First-principles data

At the DFT-r2SCAN level, Sn9Si (R3m) shows a mean atomic volume of 33.7 Å³/atom.
According to DFT-PBEsol, Ag3NbMg2 (P4/mmm) (using the Mg2NbPd3 cell parameters) has a mean density of states in a window of roughly ±0.2 eV centred on E_F of 0.430 states/eV per atom, a ħω_p (directional average) of 6.373 eV, a Drude ħω_p (ab-plane component) of 7.242 eV, an ω_p ∥ c of 4.115 eV, an orientation-averaged ρλ product of 9.832 10⁻¹⁶ Ω m² and a ρ_0λ within the basal plane of 7.741 10⁻¹⁶ Ω m².
At the DFT-r2SCAN level, Hg3PbS4 (I-42m) shows a lowest optical-branch frequency at the BZ center (negative for an imaginary mode) of 13.02 cm⁻¹.
At the r2SCAN+SOC level, CuTa5 (Cmmm) shows a mean density of states in a window of roughly ±0.2 eV centred on E_F of 1.058 states/eV per atom.